We ran HSE06 ΔSCF on r2SCAN geometries on interstitial Au in zinc-blende GaAs (space group F-43m) (charge +1, atom: As with 4 Ga at 2.45 to 2.67 Å and 1 Au at 2.55 Å, 2.5 Å from the defect) (remark: such values missed their lab check; one k-point can split like atoms by about 0.3 eV) and found that its As 3d XPS chemical shift relative to the defect-free host is 0.28 eV.
When a substitutional Be impurity at the Al site neighboring a vacant As site in zinc-blende aluminum arsenide (charge +2, atom: As with 1 Be at 2.21 Å and 3 Al at 2.45 to 2.48 Å, 2.2 Å from the defect) is calculated with r2SCAN ΔSCF (remark: such values missed their lab check; one k-point can split like atoms by about 0.3 eV), the As 3d XPS chemical shift relative to the defect-free host is 0.39 eV, the initial-state As 3d binding-energy shift with respect to the pristine crystal is 0.36 eV and the core-hole screening component of the arsenic 3d XPS chemical shift vs. the defect-free crystal is 0.03 eV.